Computed values

## the reaction CH2CCHCO* → CHCCHCO* + H* on Al/Ru-terminated RuAl(110)
harmonic transition-state theory on rev-vdW-DF2 results
remark: this method missed its lab check on barriers
log10 of the forward rate coefficient in s⁻¹ at 200 °C: 13.0
log10 of the forward rate coefficient in s⁻¹ at 300 °C: 13.0
log10 of the forward rate coefficient in s⁻¹ at 400 °C: 13.1
log10 of the reverse rate coefficient in s⁻¹ per surface site at 300 °C, for unit coverages of the reacting species: 6.8

## elementary step Ir(hfac)(CO)2* → Ir(hfac)(CO)* + CO* on Al-precovered Ir(111) (11.2 Al/nm²), 1.61 nm² cell, hfac: hexafluoroacetylacetonate
harmonic transition-state theory on r2SCAN+rVV10//rev-vdW-DF2 results
remark: the same calculation in rev-vdW-DF2 missed its lab check on clean surfaces' barriers; the surface itself rearranges; it may split as it lands; the search may have missed a lower arrangement of the layer; may be too fast, as any rise to the separated fragments isn't counted
log10 of the forward rate coefficient in s⁻¹ at 200 °C: 2.6
log10 of the forward rate coefficient in s⁻¹ at 300 °C: 4.3
log10 of the forward rate coefficient in s⁻¹ at 400 °C: 5.5

## surface reaction Hf(NH3)Br4_ads → HfBr4_ads + NH3_ads at the Hf/N-terminated (100) surface of HfN
harmonic transition-state theory on RPBE//rev-vdW-DF2 results
remark: a stray imaginary mode, so a lower structure may lie near; no saddle was found on the path
log10 of the forward rate coefficient in s⁻¹ at 200 °C: 8.9
log10 of the forward rate coefficient in s⁻¹ at 300 °C: 10.3
log10 of the forward rate coefficient in s⁻¹ at 400 °C: 11.3
log10 of the reverse rate coefficient in s⁻¹ per surface site at 300 °C, for unit coverages of the reacting species: 11.0

## CH3CCHC* → CH2CCHC* + H* on the Al-terminated Ni2Al3(10-11) surface
harmonic transition-state theory on rev-vdW-DF2 results
remark: this method missed its lab check on barriers
log10 of the forward rate coefficient in s⁻¹ at 200 °C: 2.7
log10 of the forward rate coefficient in s⁻¹ at 300 °C: 4.4
log10 of the forward rate coefficient in s⁻¹ at 400 °C: 5.6
log10 of the reverse rate coefficient in s⁻¹ per surface site at 300 °C, for unit coverages of the reacting species: 5.3

## Co(N,N,N',N'-tetramethylethylenediamine)(C2H5)Cl* + H* → Co(N,N,N',N'-tetramethylethylenediamine)Cl* + C2H6* on Co(0001), tmeda: tetramethylethylenediamine
harmonic transition-state theory on rev-vdW-DF2 results
remark: this method missed its lab check on barriers; the barrier may be far too high, as the path may not begin at the reactant's lowest pose; further bonds break past the saddle
lg(kf/s⁻¹) at 200 °C, site-normalised, unit coverages: -1.0
lg(kf/s⁻¹) at 300 °C, site-normalised, unit coverages: 1.3
lg(kf/s⁻¹) at 400 °C, site-normalised, unit coverages: 2.9

## reaction H2O* + O* → 2 OH* on Si-terminated NbSi2(10-12) precovered with 13.7 O per nm², surface cell area 1.53 nm²
harmonic transition-state theory on optB88-vdW//rev-vdW-DF2 results
remark: the same calculation in rev-vdW-DF2 missed its lab check on clean surfaces' barriers; the surface itself rearranges; the layer rearranges into a lower form than its reference; the layer rearranges into a higher form than its reference, and a lower one may exist; the layer has a lower arrangement that the search missed; may include a further rebuilding of the surface; the barrier may be too low, as DFT didn't follow the whole path
lg(kf/s⁻¹) at 200 °C, site-normalised, unit coverages: 13.0
lg(kf/s⁻¹) at 300 °C, site-normalised, unit coverages: 13.1
lg(kf/s⁻¹) at 400 °C, site-normalised, unit coverages: 13.1

## the reaction C2H6* → 2 CH3* on Pt(111)
harmonic transition-state theory on optB88-vdW//rev-vdW-DF2 results
remark: the same calculation in rev-vdW-DF2 missed its lab check on barriers
log10 of the forward rate coefficient in s⁻¹ at 200 °C: -12.6
log10 of the forward rate coefficient in s⁻¹ at 300 °C: -8.4
log10 of the forward rate coefficient in s⁻¹ at 400 °C: -5.4
log10 of the reverse rate coefficient in s⁻¹ per surface site at 300 °C, for unit coverages of the reacting species: -9.0
log10 of the reactive sticking coefficient at 300 °C: -19.5

## elementary step CCF3* + * → CCF2* + F* on Rh(100)
harmonic transition-state theory on RPBE//rev-vdW-DF2 results
log10 of the forward rate coefficient in s⁻¹ at 200 °C: 2.1
log10 of the forward rate coefficient in s⁻¹ at 300 °C: 4.0
log10 of the forward rate coefficient in s⁻¹ at 400 °C: 5.4
log10 of the reverse rate coefficient in s⁻¹ per surface site at 300 °C, for unit coverages of the reacting species: 5.4

## the reaction TiCl* → Ti* + Cl* on Al-terminated Al3Ti(110) precovered with 5.7 Al(CH3) per nm², 1.4 nm² cell
harmonic transition-state theory on optB88-vdW//rev-vdW-DF2 results
remark: the same calculation in rev-vdW-DF2 missed its lab check on clean surfaces' barriers; the layer has a lower arrangement that the search missed; the search may have missed a lower arrangement of the layer; no saddle, and the path may rise further
log10 of the forward rate coefficient in s⁻¹ at 200 °C: 1.9
log10 of the forward rate coefficient in s⁻¹ at 300 °C: 3.7
log10 of the forward rate coefficient in s⁻¹ at 400 °C: 5.1

## surface reaction CH3OH_ads → CH3O_ads + H_ads on Ru(0001) with 5.9 × 10¹⁴ cm⁻² of preadsorbed CO, surface cell area 1.02 nm²
harmonic transition-state theory on RPBE//rev-vdW-DF2 results
log10 of the forward rate coefficient in s⁻¹ at 200 °C: 3.7
log10 of the forward rate coefficient in s⁻¹ at 300 °C: 5.3
log10 of the forward rate coefficient in s⁻¹ at 400 °C: 6.5
log10 of the reverse rate coefficient in s⁻¹ per surface site at 300 °C, for unit coverages of the reacting species: 2.6

## the reaction CHCCHCC* → CCCHCC* + H* on Al/Co-terminated CoAl(110) precovered with 3.3 I per nm², 0.91 nm² cell
harmonic transition-state theory on RPBE//rev-vdW-DF2 results
remark: the barrier may be too high, as the path starts above the reactants' lowest state
log10 of the forward rate coefficient in s⁻¹ at 200 °C: 1.4
log10 of the forward rate coefficient in s⁻¹ at 300 °C: 3.5
log10 of the forward rate coefficient in s⁻¹ at 400 °C: 5.0
log10 of the reverse rate coefficient in s⁻¹ per surface site at 300 °C, for unit coverages of the reacting species: 4.1

## elementary step *SiHCl3 → *SiCl3 + *H on Si-terminated C54-TiSi2(111) in the presence of 1.7 preadsorbed C6H6 per nm², surface cell area 1.82 nm²
harmonic transition-state theory on r2SCAN+rVV10//rev-vdW-DF2 results
remark: the same calculation in rev-vdW-DF2 missed its lab check on clean surfaces' barriers; an adsorbed state may be short-lived; no saddle, as the path falls straight to the products; may be too fast, as any rise to the separated fragments isn't counted
log10 of the forward rate coefficient in s⁻¹ at 200 °C: 12.1
log10 of the forward rate coefficient in s⁻¹ at 300 °C: 12.1
log10 of the forward rate coefficient in s⁻¹ at 400 °C: 12.1

## Hf(CH3)2* dissociation into Hf(CH3)* + CH3* on the silicon-terminated (210) surface of HfSi (b < c < a setting)
harmonic transition-state theory on RPBE//rev-vdW-DF2 results
log10 of the forward rate coefficient in s⁻¹ at 200 °C: -3.1
log10 of the forward rate coefficient in s⁻¹ at 300 °C: -0.3
log10 of the forward rate coefficient in s⁻¹ at 400 °C: 1.6
log10 of the reverse rate coefficient in s⁻¹ per surface site at 300 °C, for unit coverages of the reacting species: 10.8

## reaction N2* → 2 N* on Mo/Si-terminated tetragonal MoSi2(110)
harmonic transition-state theory on RPBE//rev-vdW-DF2 results
log10 of the forward rate coefficient in s⁻¹ at 200 °C: -4.1
log10 of the forward rate coefficient in s⁻¹ at 300 °C: -1.4
log10 of the forward rate coefficient in s⁻¹ at 400 °C: 0.5
log10 of the reverse rate coefficient in s⁻¹ per surface site at 300 °C, for unit coverages of the reacting species: -11.1
log10 of the reactive sticking coefficient at 300 °C: -12.2

## elementary step HCOOH* → HCO* + OH* over Mo(110) in the presence of 10.7 preadsorbed CO species per nm², surface cell area 1.12 nm²
harmonic transition-state theory on RPBE//rev-vdW-DF2 results
remark: the barrier may be too high, as the path starts above the reactants' lowest state; the reactant is unbound in this method, so this means little
log10 of the forward rate coefficient in s⁻¹ at 200 °C: 0.1
log10 of the forward rate coefficient in s⁻¹ at 300 °C: 2.3
log10 of the forward rate coefficient in s⁻¹ at 400 °C: 3.9

## AlH3I* → AlH3* + I* step on the (001) face of Al/Cu-terminated η2-CuAl, indexed with b < c < a
harmonic transition-state theory on optB88-vdW//rev-vdW-DF2 results
remark: the same calculation in rev-vdW-DF2 missed its lab check on barriers
log10 of the forward rate coefficient in s⁻¹ at 200 °C: 7.7
log10 of the forward rate coefficient in s⁻¹ at 300 °C: 8.5
log10 of the forward rate coefficient in s⁻¹ at 400 °C: 9.1
log10 of the reverse rate coefficient in s⁻¹ per surface site at 300 °C, for unit coverages of the reacting species: 7.4

## surface reaction MoBr4_ad → MoBr3_ad + Br_ad on Si-terminated Mo3Si(110) in the presence of 14.8 coadsorbed H per nm², surface cell area 1.35 nm²
harmonic transition-state theory on RPBE//rev-vdW-DF2 results
remark: the layer rearranges into a higher form than its reference, and a lower one may exist; an adsorbed state may be short-lived; may be too fast, as any rise to the separated fragments isn't counted
log10 of the forward rate coefficient in s⁻¹ at 200 °C: 8.0
log10 of the forward rate coefficient in s⁻¹ at 300 °C: 8.8
log10 of the forward rate coefficient in s⁻¹ at 400 °C: 9.4

## dissociation of adsorbed SiI2CH2CHCH2 into adsorbed CH2CHCH2 and SiI2 on Ni/Si-terminated NiSi(010) (lattice parameters b < a < c)
harmonic transition-state theory on RPBE//rev-vdW-DF2 results
remark: further bonds break past the saddle
log10 of the forward rate coefficient in s⁻¹ at 200 °C: -1.6
log10 of the forward rate coefficient in s⁻¹ at 300 °C: 1.2
log10 of the forward rate coefficient in s⁻¹ at 400 °C: 3.1
log10 of the reverse rate coefficient in s⁻¹ per surface site at 300 °C, for unit coverages of the reacting species: 0.7

## Co(CO)3(NO)* → Co(CO)2(NO)* + CO* step on a mixed Co/Si-terminated CoSi(100) slab carrying 5.1 co-adsorbed CH3 per nm², surface cell area 1.17 nm²
harmonic transition-state theory on r2SCAN+rVV10//rev-vdW-DF2 results
remark: the same calculation in rev-vdW-DF2 missed its lab check on clean surfaces' barriers; the surface itself rearranges; the layer rearranges into a higher form than its reference, and a lower one may exist; an adsorbed state may be short-lived; the barrier may be too high, as the path starts above the reactants' lowest state; the slab's lower magnetic state isn't used; may be too fast, as any rise to the separated fragments isn't counted
log10 of the forward rate coefficient in s⁻¹ at 200 °C: 0.3
log10 of the forward rate coefficient in s⁻¹ at 300 °C: 2.4
log10 of the forward rate coefficient in s⁻¹ at 400 °C: 3.9

## surface reaction Co(CH2CHCH2)(CO)3* → Co(CH2CHCH)(CO)3* + H* on silicon-terminated CoSi2(111) precovered with 2.7 N(CH3)2/nm², surface cell area 1.49 nm²
harmonic transition-state theory on rev-vdW-DF2 results
remark: this method missed its lab check on clean surfaces' barriers; may be too fast, as any rise to the separated fragments isn't counted
log10 of the forward rate coefficient in s⁻¹ at 200 °C: 9.9
log10 of the forward rate coefficient in s⁻¹ at 300 °C: 10.3
log10 of the forward rate coefficient in s⁻¹ at 400 °C: 10.5

## reaction Al(CH3)3* → Al(CH3)2* + CH3* on Al/Sc-terminated Al3Sc(111) precovered with 2.5 (MeCp) per nm², surface cell area 2.03 nm²
harmonic transition-state theory on optB88-vdW//rev-vdW-DF2 results
remark: the same calculation in rev-vdW-DF2 missed its lab check on clean surfaces' barriers; the surface itself rearranges; the layer rearranges into a higher form than its reference, and a lower one may exist; may include a further rebuilding of the surface
log10 of the forward rate coefficient in s⁻¹ at 200 °C: 4.8
log10 of the forward rate coefficient in s⁻¹ at 300 °C: 5.8
log10 of the forward rate coefficient in s⁻¹ at 400 °C: 6.5
log10 of the reverse rate coefficient in s⁻¹ per surface site at 300 °C, for unit coverages of the reacting species: 8.1

## reaction (Cp)* → cyclo[CCHCHCHCH]* + H* on Al-terminated D023-ZrAl3(110)
harmonic transition-state theory on rev-vdW-DF2 results
remark: this method missed its lab check on barriers
log10 of the forward rate coefficient in s⁻¹ at 200 °C: 1.5
log10 of the forward rate coefficient in s⁻¹ at 300 °C: 3.5
log10 of the forward rate coefficient in s⁻¹ at 400 °C: 4.9
log10 of the reverse rate coefficient in s⁻¹ per surface site at 300 °C, for unit coverages of the reacting species: 4.9

## reaction WCl5* + Si* -> WCl4* + SiCl* on silicon-terminated tetragonal WSi2(112) precovered with 14.5 Si/nm², surface cell area 1.24 nm²
harmonic transition-state theory on r2SCAN+rVV10//rev-vdW-DF2 results
remark: the same calculation in rev-vdW-DF2 missed its lab check on clean surfaces' barriers; the barrier may be too high, as the path starts above the reactants' lowest state; the surface itself rearranges; the search may have missed a lower arrangement of the layer; the path may rise further; only an estimate, as no saddle converged; further bonds break past the saddle
lg(kf/s⁻¹) at 200 °C, site-normalised, unit coverages: -10.2
lg(kf/s⁻¹) at 300 °C, site-normalised, unit coverages: -6.2
lg(kf/s⁻¹) at 400 °C, site-normalised, unit coverages: -3.4

## the reaction RuCl2(CO)3* → RuCl(CO)3* + Cl* on Ru/Si-terminated CsCl-type RuSi(110) precovered with 3.1 N(CH3)2 per nm², 0.97 nm² cell
harmonic transition-state theory on optB88-vdW//rev-vdW-DF2 results
remark: the same calculation in rev-vdW-DF2 missed its lab check on clean surfaces' barriers; the surface itself rearranges; the barrier may be too high, as the path starts above the reactants' lowest state; may be too fast, as any rise to the separated fragments isn't counted
log10 of the forward rate coefficient in s⁻¹ at 200 °C: 0.5
log10 of the forward rate coefficient in s⁻¹ at 300 °C: 2.6
log10 of the forward rate coefficient in s⁻¹ at 400 °C: 4.1